Computed values

Q: What does HSE06 with spin-orbit coupling give for chalcopyrite zinc silicon diarsenide?
A: The density-of-states mass of the n side's electrons is 0.68 mₑ and the calculated excess of its least direct gap over that gap is 0.00 eV.

Task: estimate the HSE06 with spin-orbit coupling result for Rb2CuBr5 [No. 107].
Answer: density-of-states mass of the n side's electrons 3.77 mₑ and calculated excess of its least direct gap over that gap 0.10 eV

Q: What does HSE06 with spin-orbit coupling give for chalcopyrite copper aluminum selenide?
A: The density-of-states mass of the n side's electrons is 0.19 mₑ and the calculated excess of its least direct gap over that gap is 0.00 eV.